Calculated properties

An O atom (neighbours Zn at 1.93 Å (which has 4 O), In at 2.09 Å (4 O), In at 2.29 Å (5 O), Zn at 2.42 Å (5 O); 2.71 Å from the defect) at an O vacancy (charge +2; the missing O was bonded to 2 In and 1 Ga; nearest metals In at 2.2 Å, Ga at 2.7 Å, Zn at 2.7 Å, In at 2.7 Å and Zn at 3.0 Å) in amorphous InGaZnO_x (In/Ga/Zn molar ratio 2/1/1) (broadening = 1 eV, energy calibrated to expt. ZnO peak) was studied in r2SCAN with half a core hole (remark: such values missed their lab check; a learned potential made the glass), where its O K-edge NEXAFS peak position (5th of 5) equals 545.2 eV. The point defect Cr_{Al} in CuAu-ordered Ga₀.₅Al₀.₅As (space group P-4m2, tetragonal) (ordered alloy) was studied in HSE (remark: less sure for a partly filled d or f shell; a charge may not be stable; this method missed its lab check), where its charge-state transition level (1-/2-) referenced to the VBM equals 1.81 eV and its charge-state transition level (1-/2-) under the CBM equals 0.03 eV. dissociative electron capture by gaseous ZrCl₂ to give ZrCl⁻ and atomic chlorine was studied in r2SCAN-D4//ωB97X-D3(BJ) (remark: not checked against measurements), where its 0 K thermochemical threshold energy equals 4.39 eV. Within r2SCAN on r2SCAN+rVV10 geometries, a C atom (in C5MoO5; bonded to O and Mo, and to Mo of the surface) of reacted Mo(CO)6 (split into C5MoO5 (on Mo and O) and CO (on Mo)) on Mo(110), with half a layer of O in threefold hollows (2×1) (coverage 0.89 per nm²) (remark: other products may be lower) is found to have an initial-state Bader charge of C (no core hole) of 0.56 e, a final-state partial charge on C from Bader analysis, including the charge of the core hole of -0.09 e and a gain in QTAIM electron population of the adsorbate due to the core hole (exaggerates the charge transfer) of 0.97.